1. bare diamond(100), with symmetric dimers (2×1), C atom (in C2H5S; bonded to 3 H and C) of reacted EtSH (split into C2H5S (on C) and H (on C)), coverage 0.99 × 10¹⁴ cm⁻²: PBEsol ΔSCF on r2SCAN+rVV10 geometries (remark: not checked against measurements; other products may be lower) ΔEB(C 1s) relative to C bonded to 3 H and C in C2H5SH(g) -0.58 eV
2. am-SiO2 with a surface OH concentration of 4.1 per nm², C atom (in a molecule with no bond to the surface; bonded to O and Co; one of 6 alike) of intact adsorbed dicobalt hexacarbonyl tert-butylacetylene, coverage 0.69 × 10¹⁴ cm⁻²: HSE06 ΔSCF on r2SCAN+rVV10 geometries (remark: not checked against measurements; one small patch, and a learned potential made the glass; the surface is metastable, as it has a lower form; less sure, as electrons probably drifted into a level that the hole pulls down) core-level C 1s binding-energy shift (relative to C bonded to O and Co in gaseous CCTBA, a mean over 6 such atoms) -0.55 eV
3. wurtzite (B4) ZnO with a bare (10-10) surface, C atom (in C6H14N; bonded to 3 H and C; one of 4 alike) of the adsorbed product of the step SiH3* → SiH2* + H* (earlier: SiH3(NiPr2) dissociates at its bond to NiPr2), coverage 0.75 × 10¹⁴ cm⁻²: HSE06 ΔSCF on r2SCAN+rVV10 geometries (remark: not checked against measurements; the product may have lower forms) C 1s XPS chemical shift referenced to the C atom bonded to C and 3 H in the free SiH3(NiPr2) molecule -1.04 eV
4. SiO2/4H-SiC stack with (0001) and (000-1) interfaces (model 4), C atom (bonded to 1 C at 1.64 Å and 3 Si at 1.91 to 1.94 Å; 1.5 Å from the defect's centre; 1.3 Å into the 4H-SiC from the interface at the Si face (0001) of 4H-SiC) at a regular C-C bond with added NH (charge 0; 0.1 Å into the 4H-SiC from the interface at the Si face (0001) of 4H-SiC) in a stack: HSE06 ΔSCF (remark: atoms' shifts narrowly missed their lab check; one small model of the interface; a bond of the stack has broken; the named bond stays whole, and another breaks) C 1s binding energy shift with respect to the same atom without the defect -0.09 eV
5. Ge(100)-(2×1), with one OH and one H on each dimer, and every OH on the same side of the row, C atom (in C2H6In; bonded to 3 H and In; one of 2 alike) of the adsorbed product of the step O-H* + InMe3 → O-InMe2* + CH4, coverage 0.78 per nm²: PBEsol ΔSCF on r2SCAN+rVV10 geometries (remark: not checked against measurements; the product may have lower forms) C 1s core-level shift relative to C bonded to 3 H and In in gas-phase InMe3 -0.98 eV
6. uncovered (0001) face of ruthenium, C atom (bonded to H and 2 C) of intact adsorbed HfCp2Me2, coverage 0.99 × 10¹⁴ cm⁻²: PBEsol ΔSCF on r2SCAN+rVV10 geometries (remark: not checked against measurements; partly dissociated, with a bond stretched by over 18%) core-level C 1s binding-energy shift (relative to C bonded to H, 2 C and Hf in gaseous HfCp2Me2, after adding the adsorbate-free surface's work function) -0.81 eV
7. silicon (100) surface in the 2×1 reconstruction with one bromine atom bonded to each dimer atom, C atom (in CH3; bonded to 3 H, and to Si of the surface) of reacted GaMe3 (split into C2H6BrGa (with Br from the slab, with no bond to the surface) and CH3 (on Si)), coverage 0.85 × 10¹⁴ cm⁻²: HSE06 ΔSCF on r2SCAN+rVV10 geometries (remark: not checked against measurements; other products may be lower) C 1s CLS (ref.: C bonded to 3 H and Ga in GaMe3 gas) -0.58 eV
8. pristine monoclinic ZrO2(-111), C atom (bonded to O and Co) of intact adsorbed CoCp(CO)2, coverage 0.75 × 10¹⁴ cm⁻²: r2SCAN ΔSCF on r2SCAN+rVV10 geometries (remark: not checked against measurements; less sure, as electrons probably drifted into a level that the hole pulls down) core-level C 1s binding-energy shift (relative to C bonded to O and Co in gaseous CoCp(CO)2) -1.41 eV, final-state (screening) part of the C 1s shift (relative to C bonded to O and Co in gaseous CoCp(CO)2) -1.70 eV
9. HfO2(-111) (monoclinic, hydroxylated, 2.3 terminal OH nm⁻² + 2.3 bridging OH nm⁻²), C atom (in C2H6HfN; bonded to 3 H and N; one of 2 alike) of the adsorbed product of the step O-H* + (O)2Hf(NMe2)2* → (O)3Hf(NMe2)* + HNMe2 (earlier: Hf(NMe2)4 binds at O-H and loses NMe2 as HNMe2, then the grafted group loses NMe2 as HNMe2 to another O-H), coverage 0.76 × 10¹⁴ cm⁻²: HSE06 ΔSCF on r2SCAN+rVV10 geometries (remark: not checked against measurements; the product may have lower forms) core-level shift of C 1s, referenced to C bonded to 3 H and N in isolated Hf(NMe2)4, mean of 8 such atoms -0.44 eV
10. (2×2)-O_fcc/Ir(111) at θ_O = 0.25, C atom (bonded to H and C, and to 2 Ir of the surface) of intact adsorbed C2H2, coverage 0.98 × 10¹⁴ cm⁻²: r2SCAN ΔSCF on r2SCAN+rVV10 geometries (remark: not checked against measurements; a bond of the surface opens) C 1s CLS (ref. C bonded to H and C in gaseous C2H2, work function of the adsorbate-free surface added) -2.29 eV, initial-state part of the C 1s shift (relative to C bonded to H and C in gaseous C2H2, after adding the adsorbate-free surface's work function) 1.91 eV, final-state (screening) part of the C 1s shift (relative to C bonded to H and C in gaseous C2H2, after adding the adsorbate-free surface's work function) -4.20 eV
11. uncovered (110) face of tantalum, C atom (bonded to 3 H and N; one of 4 alike) of intact adsorbed SiMe2(NMe2)2, coverage 0.81 × 10¹⁴ cm⁻²: PBEsol ΔSCF on r2SCAN+rVV10 geometries (remark: not checked against measurements; at best metastable, as a reacted form is lower) work-function-corrected C 1s BE shift (adsorbate-free surface Φ added) relative to C bonded to 3 H and N in gas-phase Me2Si(NMe2)2 -0.17 eV
12. hydroxylated α-Al2O3 (0001) facet with bridge-bonded OH at a surface concentration of 15.3/nm², C atom (in C4H10AlO; bonded to 3 H and C; one of 2 alike) of the adsorbed product of the step O-H* + AlMe2(OiPr) → O-AlMe(OiPr)* + CH4, coverage 0.73 × 10¹⁴ cm⁻²: r2SCAN ΔSCF on r2SCAN+rVV10 geometries (remark: not checked against measurements; the product may have lower forms) shift in carbon 1s binding energy from that of carbon bonded to 3 H and one C in gaseous dimethylaluminium isopropoxide -1.46 eV, initial-state part of the C 1s shift (relative to C bonded to 3 H and C in gaseous AlMe2(OiPr)) -0.76 eV
13. hydroxylated (0001) slab of hexagonal La2O3 (OH coverage: 10.0 nm⁻²), C atom (in CH4AlO; bonded to 3 H and Al) of the adsorbed product of the step O-AlMe2* + H2O → O-AlMe(OH)* + CH4 (earlier: AlMe3 monomer binds at O-H and loses Me as CH4), coverage 0.83 × 10¹⁴ cm⁻²: HSE06 ΔSCF on r2SCAN+rVV10 geometries (remark: not checked against measurements; one of several forms of this termination; the surface is metastable, as it has a lower form; the product may have lower forms; a little less sure, as it converged slowly) C 1s XPS chemical shift vs. gas-phase Al(CH3)3 (its C bonded to 3 H and Al) -1.64 eV
14. (0001) surface of β-Si3N4 with NH2 and NH coverages of 6.0 and 6.0 nm⁻², C atom (in a molecule with no bond to the surface; bonded to 3 H and C; one of 6 alike) of intact adsorbed Mo(NtBu)2(NMe2)2, coverage 0.67 × 10¹⁴ cm⁻²: PBEsol ΔSCF on r2SCAN+rVV10 geometries (remark: not checked against measurements) core-level C 1s binding-energy shift (relative to C bonded to 3 H and C in gaseous Mo(NtBu)2(NMe2)2) -0.46 eV
15. uncovered (111) face of copper, C atom (bonded to 3 H and C; one of 4 alike) of intact adsorbed (di-sec-butylamino)silane, coverage 1.14 × 10¹⁴ cm⁻²: RPBE ΔSCF on r2SCAN+rVV10 geometries (remark: not checked against measurements; the hole is probably overscreened in this small cell) core-level C 1s binding-energy shift (relative to C bonded to 3 H and C in gaseous SiH3(NsBu2), a mean over 4 such atoms, after adding the adsorbate-free surface's work function) -0.49 eV
16. bare W(110), C atom (in CH2; bonded to 2 H, and to 3 W of the surface) of the adsorbed product of the step Me* → CH2* + H* (earlier: Me is adsorbed alone), coverage 0.88 per nm²: RPBE ΔSCF on r2SCAN+rVV10 geometries (remark: not checked against measurements; the product may have lower forms) XPS chemical shift of C 1s vs. C bonded to 4 H in CH4(g) (adsorbate-free surface work function added) -2.51 eV
17. uncovered (110) face of molybdenum, C atom (bonded to H and 2 C, and to Mo of the surface; C-C 1.49 Å, C-surface Mo 2.09 Å; one of 2 alike) of intact adsorbed Mo(C6H6)2, coverage 0.89 × 10¹⁴ cm⁻²: RPBE ΔSCF on r2SCAN+rVV10 geometries (remark: not checked against measurements; partly dissociated, with a bond stretched by over 18%) core-level C 1s binding-energy shift (relative to C bonded to H, 2 C and Mo in gaseous Mo(C6H6)2, after adding the adsorbate-free surface's work function) -1.60 eV
18. clean anatase TiO2(101) surface, C atom (in C4F6; bonded to 2 F and 2 C; one of 2 alike) of reacted hexafluorobutadiene (rearranged), coverage 0.86 × 10¹⁴ cm⁻²: HSE06 ΔSCF on r2SCAN+rVV10 geometries (remark: not checked against measurements; other products may be lower) C 1s XPS chemical shift referenced to the C atom bonded to C and 2 F in the free C4F6 molecule 0.40 eV
19. clean In0.5Ga0.5As(110) surface, C atom (bonded to H and 2 C) of intact adsorbed hexafluoroacetylacetone (enol), coverage 0.69 × 10¹⁴ cm⁻²: PBEsol ΔSCF on r2SCAN+rVV10 geometries (remark: not checked against measurements; the alloy is an ordered stand-in) chemical shift ΔEb of the C 1s binding energy relative to the C site bonded to H and 2 C in gas-phase hfacH -2.63 eV